Calculated properties

Calculations on ordered Cd0.5Zn0.5Te in P-4m2 with DFT (LDA) yield an atomic volume of 30.4 Å³ per atom.